First-principles data

Mo2RhNiAl4 (space group R-3m) was studied in GGA-PBE, where its D(E) averaged from about 0.2 eV below to about 0.2 eV above EF equals 1.110 states/eV per atom.
Within LDA, cubic KNbCl₆ (potassium hexachloroniobate(V)) (space group F4̄3m, cubic) (+0.8% biaxial strain in the (001) plane) is found to have a calculated lowest direct band-gap energy E_dir of 1.749 eV.
Within LDA, monoclinic ordered WSe₀.₅Te₁.₅ (space group Pm, monoclinic) (-1.5% uniaxial strain along [010]) is found to have a D(E) averaged from about 0.4 eV below to about 0.4 eV above EF of 0.278 states/eV per atom.
tetragonal Sr₂Fe₂O₅ (space group P4/mmm, tetragonal) was studied in HSE, where its magnetization M equals 0.89 μB/atom.